dried a-SiO2 with strained, exposed Si sites and 1.4 free OH/nm², Si2H6 adsorbed, 1.45 nm² surface unit cell, gas-phase pressure of 10 Pa; transition-state theory on rev-vdW-DF2//r2SCAN+rVV10 (remark: not checked against measurements; a lower, reacted state exists; one patch of a glass that a learned potential made; the slab has a lower form); log10 of the equilibrium fractional coverage by the intact molecule, ignoring reactions (250 °C) -7.7
amorphous Al2O3 with 7.2 OH/nm², trimethylaluminium adsorbed on a full inhibitor layer of aniline (bound by aniline + OH* → C6H6N* + H2O; 4.5 per nm²), less one molecule per cell,, 1.11 nm² surface unit cell, gas-phase pressure of 10 Pa; transition-state theory on HSE06-D3(BJ)//r2SCAN+rVV10 (remark: not checked against measurements; one patch of a glass that a learned potential made; the slab has a lower form; with estimated vibrations); log10 of the equilibrium fractional coverage by the intact molecule, ignoring reactions (250 °C) -3.0
bare ruthenium(0001), RuO4 adsorbed on a full inhibitor layer of 3-hexyne (bound by hexyne → C6H9* + ½ H2; 3.2 per nm²), 1.57 nm² surface unit cell, gas-phase pressure of 10 Pa; transition-state theory on rev-vdW-DF2//r2SCAN+rVV10 (remark: not checked against measurements; the adsorbed precursor is ionized, so this holds only at about one per cell; with estimated vibrations); log10 of the equilibrium fractional coverage by the intact molecule, ignoring reactions (250 °C) -3.5
amorphous HfO2 with 6.7 OH per nm², (cyclopentadienyl)tris(dimethylamido)hafnium adsorbed on a full inhibitor layer of methanesulfonic acid (bound by MeSO3H + OH* → CH3SO3* + H2O; 4.2 per nm²), 1.19 nm² cell, gas at 10 Pa; transition-state theory on ωB97M-V//r2SCAN+rVV10 (remark: not checked against measurements; one patch of a glass that a learned potential made; with estimated vibrations); log10 of the equilibrium fractional coverage by the intact molecule, ignoring reactions (250 °C) -7.6